Relaxed structures from a DFT study of Cu on In's site at the P core of the 90° Shockley partial in InP (F-43m)

They can include metastable forms and reference structures, such as a clean host or a free molecule. Learned potentials proposed many of the starting structures, and made any amorphous part.

The defect in the dipole's cell (CuIn287P288, net moment 2 μB), relaxed in r2SCAN:
576
Lattice="20.4103 -20.5032 0.021 22.9027 20.5032 -0.0398 0 0 16.707" pbc="T T T"
P 11.419 -10.679 0.02
P 21.148 -7.262 0.004
In 8.951 -6.397 0.013
P 30.77 -3.876 -0.008
P 37.689 -3.928 -0.01
P 8.859 -3.833 0.011
P 23.7 -3.841 -0.001
In 18.933 -2.989 0.001
P 3.575 -0.443 0.021
P 19.323 -0.448 0.002
In 8.176 0.448 0.038
P 36.882 2.932 -0.009
P 22.062 2.985 -0.007
P 15.005 3.112 -0.011
In 17.385 3.914 -0.001
In 24.486 3.856 -0.012
P 24.594 6.414 -0.005
P 31.883 6.351 0.037
P 17.437 6.451 0.006
In 34.306 7.237 -0.01
In 19.831 7.288 -0.003
In 27.017 7.254 0
P 19.838 9.836 0.002
P 27.05 9.818 -0.007
In 15.029 10.65 0.032
In 22.232 10.692 -0.011
In 29.469 10.667 0.005
P 29.439 13.235 -0.019
P 22.181 13.251 -0.019
In 17.367 14.026 -0.014
In 24.582 14.098 -0.025
In 31.865 3.767 0.109
P 14.984 13.191 0.069
In 14.554 0.605 0.2
In 33.17 -3.11 0.267
P 33.933 -0.628 0.898
In 12.048 0.642 1.43
P 36.008 -0.634 1.737
P 12.748 -3.717 1.945
In 12.673 -6.309 2.037
P 30.045 -0.506 2.004
In 25.386 0.435 1.988
In 40.858 0.445 2.028
P 11.435 3.068 2.006
In 6.756 3.913 2.029
In 13.798 3.984 2.042
In 9.069 7.321 2.033
In 23.224 17.508 2.043
P 22.867 20.059 2.027
P 17.634 -17.509 2.083
In 20.04 -16.646 2.087
P 19.919 -14.094 2.089
P 27.093 -14.054 2.073
In 15.03 -13.272 2.095
In 22.324 -13.233 2.086
P 15.038 -10.69 2.092
P 22.293 -10.68 2.087
P 29.451 -10.656 2.076
In 31.867 -9.87 2.082
In 10.215 -9.785 2.113
In 17.467 -9.827 2.094
In 24.697 -9.814 2.083
P 17.521 -7.258 2.099
P 24.73 -7.263 2.087
P 31.83 -7.341 2.076
P 10.234 -7.193 2.099
In 19.955 -6.409 2.092
In 27.142 -6.424 2.068
P 27.227 -3.864 2.078
P 5.22 -3.831 2.098
P 20.098 -3.846 2.1
In 36.504 -3.152 2.095
In 29.633 -3.06 2.079
In 7.641 -2.958 2.131
In 22.533 -2.976 2.081
In 15.283 -2.94 2.066
P 15.853 -0.44 2.147
P 22.933 -0.431 2.06
In 4.761 0.439 2.111
In 18.248 0.43 2.126
P 4.402 2.981 2.068
P 18.496 2.983 2.09
P 25.704 2.986 2.064
In 35.54 3.708 2.077
In 28.165 3.808 2.071
In 20.897 3.853 2.088
P 35.51 6.31 2.067
P 20.998 6.409 2.088
P 28.24 6.382 2.081
P 13.839 6.506 2.078
In 30.674 7.223 2.13
In 16.249 7.285 2.094
In 23.401 7.275 2.085
P 16.242 9.822 2.113
P 23.432 9.835 2.081
P 30.704 9.81 2.093
In 18.631 10.671 2.092
In 25.842 10.686 2.079
P 18.578 13.221 2.086
P 25.807 13.251 2.068
In 20.962 14.084 2.072
In 28.221 14.106 2.072
P 20.84 16.643 2.053
In 34.214 -6.544 2.215
P 7.225 -0.408 2.219
P 33.033 2.874 2.248
P 34.158 -4.002 2.402
In 32.349 0.397 2.646
P 12.184 -0.399 3.85
P 39.575 -0.437 4.047
In 28.829 0.409 4.04
In 37.081 0.417 3.982
In 11.607 -2.905 4.095
P 26.435 -0.442 4.133
In 1.138 0.436 4.144
P 14.905 2.993 4.123
P 36.854 2.965 4.145
P 7.919 3.13 4.146
In 39.29 3.834 4.125
In 10.307 3.986 4.1
P 10.263 6.509 4.124
P 24.441 16.643 4.136
In 19.633 17.523 4.129
P 21.237 -17.518 4.176
In 23.627 -16.644 4.176
P 16.28 -14.107 4.177
P 23.512 -14.098 4.177
In 18.7 -13.247 4.176
In 25.904 -13.23 4.173
P 11.422 -10.691 4.193
P 18.681 -10.687 4.177
P 25.861 -10.688 4.176
In 13.835 -9.779 4.171
In 21.098 -9.829 4.177
In 28.261 -9.849 4.172
P 21.146 -7.271 4.177
P 28.248 -7.316 4.178
P 13.864 -7.189 4.153
In 30.669 -6.592 4.19
In 16.319 -6.374 4.185
In 23.56 -6.407 4.175
In 9.024 -6.28 4.189
P 30.634 -4.068 4.173
P 37.702 -3.903 4.2
P 16.432 -3.807 4.195
P 23.688 -3.849 4.172
P 9.054 -3.666 4.187
In 3.938 -3.005 4.177
In 18.907 -2.973 4.184
In 26.102 -2.995 4.167
P 3.551 -0.457 4.159
P 19.342 -0.437 4.241
In 14.643 0.435 4.203
In 21.785 0.432 4.18
P 29.354 2.937 4.185
P 22.081 2.984 4.169
In 17.311 3.842 4.168
In 24.504 3.849 4.157
P 31.878 6.34 4.241
P 17.4 6.396 4.183
P 24.611 6.414 4.166
In 34.308 7.221 4.161
In 12.664 7.323 4.172
In 19.799 7.254 4.175
In 27.032 7.267 4.166
P 12.639 9.849 4.177
P 19.823 9.808 4.176
P 27.075 9.84 4.163
In 15.049 10.63 4.212
In 22.218 10.674 4.17
In 29.496 10.711 4.173
P 22.17 13.233 4.16
P 29.502 13.298 4.154
In 17.386 14.043 4.186
In 24.57 14.084 4.154
In 8.263 0.626 4.319
In 31.849 3.755 4.333
P 15.02 13.164 4.265
In 32.923 -3.137 4.489
P 32.249 -0.641 5.129
In 10.965 0.639 5.797
P 30.171 -0.642 5.954
P 36.126 -0.505 6.132
In 40.819 0.431 6.141
P 4.399 2.99 6.244
P 11.428 3.094 6.195
In 28.13 3.839 6.249
In 13.847 3.897 6.237
In 9.072 7.317 6.226
P 25.802 13.238 6.24
In 20.962 14.09 6.247
In 28.215 14.09 6.237
P 20.836 16.651 6.221
In 23.219 17.517 6.221
P 22.859 20.069 6.183
P 17.608 -17.518 6.258
In 20.022 -16.658 6.262
P 19.908 -14.102 6.268
P 27.094 -14.053 6.272
In 15.072 -13.228 6.267
In 22.315 -13.242 6.269
P 15.055 -10.658 6.257
P 22.284 -10.688 6.269
P 29.453 -10.655 6.267
In 10.216 -9.789 6.279
In 17.483 -9.817 6.264
In 24.688 -9.823 6.269
In 31.862 -9.847 6.299
P 17.534 -7.256 6.26
P 24.717 -7.273 6.269
P 31.83 -7.317 6.322
P 10.232 -7.196 6.276
In 27.13 -6.451 6.289
In 19.965 -6.408 6.268
In 12.67 -6.316 6.261
P 5.209 -3.851 6.256
P 20.107 -3.85 6.262
P 27.193 -3.896 6.269
P 12.736 -3.721 6.262
In 29.597 -3.147 6.269
In 36.497 -3.058 6.276
In 7.627 -2.971 6.255
In 22.54 -2.984 6.267
In 15.249 -2.918 6.3
P 7.062 -0.451 6.295
P 22.936 -0.44 6.271
In 4.66 0.444 6.253
In 18.098 0.436 6.307
In 25.355 0.448 6.256
P 18.475 2.978 6.259
P 25.685 2.997 6.257
In 20.889 3.841 6.252
In 35.637 3.831 6.277
In 6.761 3.914 6.266
P 13.828 6.44 6.252
P 20.994 6.401 6.26
P 28.23 6.404 6.263
P 35.559 6.396 6.252
In 30.661 7.249 6.306
In 16.231 7.264 6.275
In 23.4 7.263 6.252
P 16.237 9.804 6.301
P 23.43 9.825 6.255
P 30.699 9.828 6.268
In 18.629 10.654 6.266
In 25.841 10.674 6.251
P 18.586 13.203 6.268
In 34.226 -6.534 6.377
P 15.616 -0.373 6.407
P 33.219 2.93 6.431
P 34.184 -3.986 6.491
In 33.838 0.446 6.831
P 10.535 -0.468 8.064
In 29.138 0.412 8.208
In 37.359 0.395 8.168
P 21.234 -17.521 8.349
P 13.892 -7.229 8.33
P 16.478 -3.841 8.348
In 11.281 -2.947 8.263
P 39.753 -0.456 8.274
P 26.64 -0.439 8.266
In 1.128 0.43 8.332
In 21.746 0.436 8.338
P 36.882 2.932 8.345
P 7.943 3.002 8.326
P 22.061 2.985 8.347
P 29.391 2.964 8.315
P 15.004 3.112 8.345
In 39.292 3.849 8.321
In 24.485 3.857 8.344
In 10.287 3.959 8.3
P 24.594 6.415 8.348
P 10.255 6.483 8.311
In 34.306 7.237 8.345
In 12.657 7.304 8.341
P 27.05 9.819 8.346
In 22.232 10.692 8.343
P 29.439 13.235 8.335
P 22.181 13.251 8.336
In 24.583 14.098 8.329
P 24.459 16.659 8.309
In 19.634 17.488 8.318
In 23.624 -16.647 8.355
P 16.284 -14.093 8.359
P 23.522 -14.095 8.355
In 18.703 -13.237 8.359
In 25.904 -13.187 8.354
P 11.419 -10.679 8.373
P 18.68 -10.676 8.358
P 25.885 -10.648 8.357
In 13.843 -9.806 8.352
In 21.098 -9.82 8.359
In 28.292 -9.789 8.367
P 21.149 -7.261 8.36
P 28.314 -7.247 8.377
In 8.95 -6.397 8.367
In 16.337 -6.4 8.352
In 23.573 -6.403 8.371
P 30.769 -3.88 8.395
P 37.694 -3.931 8.351
P 8.859 -3.833 8.364
P 23.705 -3.841 8.356
In 3.964 -2.992 8.351
In 18.933 -2.989 8.356
In 26.128 -2.978 8.369
P 3.575 -0.443 8.375
P 19.323 -0.448 8.356
In 8.176 0.448 8.392
In 17.385 3.914 8.354
P 31.883 6.35 8.39
P 17.437 6.451 8.362
In 19.831 7.288 8.351
In 27.017 7.254 8.353
P 12.634 9.83 8.363
P 19.837 9.836 8.358
In 15.031 10.648 8.387
In 29.469 10.667 8.358
In 17.367 14.022 8.353
In 30.748 -6.464 8.479
In 31.866 3.766 8.468
P 14.986 13.186 8.459
In 14.553 0.604 8.555
In 33.168 -3.112 8.66
P 33.932 -0.625 9.262
In 12.048 0.641 9.784
P 36.01 -0.639 10.091
P 12.748 -3.717 10.298
In 25.387 0.434 10.348
P 17.634 -17.509 10.437
In 20.041 -16.646 10.441
P 19.92 -14.094 10.443
P 27.097 -14.052 10.429
In 15.03 -13.272 10.449
In 22.325 -13.232 10.442
P 15.038 -10.689 10.445
P 22.294 -10.681 10.442
P 29.457 -10.646 10.449
In 17.467 -9.827 10.448
P 24.752 -7.262 10.449
In 19.953 -6.409 10.448
In 12.673 -6.309 10.39
P 27.251 -3.88 10.439
In 22.535 -2.978 10.44
In 15.283 -2.94 10.419
P 30.058 -0.529 10.367
P 22.933 -0.431 10.414
In 40.858 0.444 10.383
P 4.403 2.982 10.422
P 18.496 2.983 10.444
P 25.704 2.986 10.418
P 11.435 3.067 10.362
In 35.539 3.709 10.432
In 28.165 3.811 10.428
In 6.757 3.916 10.385
In 20.897 3.853 10.442
In 13.798 3.984 10.399
P 35.51 6.311 10.42
P 20.998 6.41 10.442
P 28.24 6.384 10.435
P 13.84 6.503 10.442
In 9.069 7.34 10.394
In 23.401 7.275 10.439
P 23.432 9.836 10.435
P 30.704 9.81 10.446
In 18.626 10.671 10.447
In 25.841 10.686 10.433
P 18.58 13.221 10.448
P 25.807 13.251 10.421
In 20.961 14.085 10.427
In 28.221 14.106 10.425
P 20.843 16.643 10.407
In 23.225 17.508 10.397
P 22.868 20.06 10.382
In 10.215 -9.785 10.466
In 24.698 -9.808 10.453
In 31.85 -9.765 10.458
P 17.519 -7.258 10.453
P 10.234 -7.193 10.452
In 27.19 -6.454 10.53
P 5.219 -3.832 10.451
P 20.099 -3.846 10.453
In 36.495 -3.162 10.455
In 7.641 -2.958 10.485
P 15.854 -0.441 10.5
In 4.762 0.44 10.465
In 18.248 0.43 10.48
In 30.675 7.224 10.483
In 16.247 7.29 10.45
P 16.238 9.825 10.473
In 34.115 -6.571 10.588
In 29.678 -3.105 10.555
P 7.225 -0.409 10.573
P 33.036 2.874 10.603
P 31.72 -7.27 10.654
P 34.163 -4.019 10.771
In 32.346 0.398 11.019
P 12.185 -0.4 12.204
In 37.078 0.415 12.335
In 11.608 -2.905 12.448
P 39.574 -0.437 12.401
In 28.834 0.408 12.388
P 21.239 -17.516 12.529
In 23.63 -16.639 12.53
P 16.28 -14.107 12.53
P 23.52 -14.093 12.53
In 18.7 -13.247 12.529
In 25.911 -13.21 12.526
P 11.422 -10.69 12.546
P 18.68 -10.688 12.53
P 25.886 -10.672 12.53
In 13.835 -9.779 12.525
In 21.098 -9.83 12.53
In 28.271 -9.738 12.525
P 21.145 -7.273 12.531
P 13.863 -7.189 12.506
P 28.487 -7.24 12.534
Cu 30.664 -6.577 12.549
In 16.318 -6.374 12.539
In 23.563 -6.415 12.528
In 9.024 -6.28 12.542
P 30.648 -4.304 12.531
P 23.692 -3.854 12.524
P 16.432 -3.807 12.548
P 9.054 -3.666 12.541
In 3.938 -3.004 12.531
In 18.907 -2.973 12.537
In 26.115 -3.009 12.517
P 3.552 -0.456 12.513
P 26.439 -0.449 12.485
In 1.139 0.438 12.498
In 21.786 0.431 12.533
P 29.354 2.938 12.538
P 14.906 2.99 12.477
P 22.081 2.984 12.522
P 36.854 2.965 12.499
P 7.92 3.13 12.5
In 17.311 3.844 12.522
In 24.505 3.849 12.51
In 39.29 3.834 12.479
In 10.306 3.99 12.454
P 17.4 6.397 12.537
P 24.611 6.414 12.519
P 10.264 6.51 12.477
In 34.308 7.222 12.515
In 12.656 7.347 12.526
In 19.799 7.255 12.529
In 27.032 7.268 12.52
P 19.822 9.808 12.531
P 27.075 9.84 12.517
P 12.624 9.863 12.53
In 22.216 10.675 12.523
In 29.497 10.712 12.526
P 22.171 13.233 12.515
P 29.503 13.298 12.508
In 17.362 14.041 12.539
In 24.57 14.085 12.507
P 24.441 16.644 12.49
In 19.633 17.523 12.483
P 37.706 -3.904 12.555
P 19.343 -0.437 12.595
In 14.644 0.433 12.557
P 31.879 6.342 12.594
In 15.028 10.646 12.566
P 15.002 13.174 12.618
In 8.263 0.626 12.673
In 31.848 3.757 12.685
In 32.841 -3.194 12.834
P 32.239 -0.657 13.486
In 10.965 0.639 14.15
P 30.162 -0.658 14.298
P 31.733 -7.238 14.455
In 27.174 -6.484 14.535
In 29.618 -3.193 14.512
P 36.122 -0.505 14.485
In 40.818 0.431 14.493
P 11.429 3.094 14.547
P 22.859 20.07 14.536
P 17.608 -17.518 14.611
In 20.022 -16.658 14.615
P 19.909 -14.102 14.621
P 27.098 -14.05 14.623
In 15.072 -13.228 14.619
In 22.316 -13.241 14.619
P 15.054 -10.658 14.61
P 22.285 -10.689 14.621
P 29.46 -10.644 14.601
In 10.216 -9.788 14.633
In 17.483 -9.817 14.617
In 24.688 -9.819 14.606
In 31.844 -9.738 14.626
P 17.532 -7.256 14.614
P 24.735 -7.273 14.614
P 10.232 -7.196 14.629
In 19.963 -6.408 14.618
In 12.67 -6.316 14.615
P 5.209 -3.851 14.61
P 20.106 -3.851 14.615
P 27.2 -3.915 14.615
P 12.737 -3.721 14.616
In 36.482 -3.062 14.619
In 7.627 -2.971 14.609
In 22.541 -2.986 14.612
P 7.062 -0.451 14.649
P 22.937 -0.441 14.623
In 4.661 0.445 14.607
In 25.357 0.447 14.601
P 4.401 2.992 14.597
P 18.476 2.978 14.612
P 25.685 2.997 14.61
In 20.889 3.841 14.605
In 28.13 3.841 14.6
In 35.637 3.832 14.629
In 6.762 3.919 14.617
In 13.847 3.899 14.588
P 13.829 6.44 14.596
P 20.995 6.401 14.613
P 28.23 6.406 14.616
P 35.559 6.397 14.605
In 9.073 7.337 14.572
In 16.228 7.27 14.627
In 23.401 7.263 14.606
P 16.232 9.81 14.65
P 23.431 9.825 14.608
P 30.699 9.828 14.621
In 18.623 10.655 14.618
In 25.841 10.674 14.604
P 18.585 13.204 14.614
P 25.802 13.238 14.594
In 20.96 14.09 14.598
In 28.215 14.089 14.591
P 20.836 16.652 14.575
In 23.219 17.517 14.575
In 34.127 -6.557 14.711
In 15.249 -2.919 14.654
In 18.099 0.436 14.66
In 30.661 7.25 14.658
P 34.18 -3.995 14.823
P 15.617 -0.374 14.761
P 33.22 2.933 14.783
In 33.827 0.443 15.168
P 10.536 -0.468 16.417
In 29.138 0.41 16.526
In 37.357 0.396 16.515
In 30.747 -6.462 16.633
In 11.281 -2.947 16.617
P 39.751 -0.456 16.627
P 26.639 -0.438 16.617
In 10.287 3.96 16.65
P 21.234 -17.521 16.703
In 23.624 -16.647 16.707
P 16.283 -14.093 16.712
P 23.522 -14.095 16.707
In 18.703 -13.237 16.711
In 25.904 -13.187 16.699
P 18.679 -10.677 16.711
P 25.885 -10.648 16.701
In 13.843 -9.806 16.706
In 21.097 -9.82 16.708
In 28.292 -9.789 16.684
P 13.892 -7.229 16.684
P 28.313 -7.247 16.692
In 16.337 -6.4 16.705
In 23.571 -6.404 16.697
P 16.478 -3.841 16.702
In 3.964 -2.992 16.704
In 26.121 -2.976 16.683
In 1.128 0.43 16.685
In 21.746 0.435 16.689
P 7.943 3.002 16.678
P 29.39 2.962 16.666
In 39.292 3.849 16.674
P 10.255 6.484 16.655
In 12.657 7.307 16.677
P 12.633 9.833 16.671
P 24.459 16.659 16.662
In 19.631 17.488 16.67
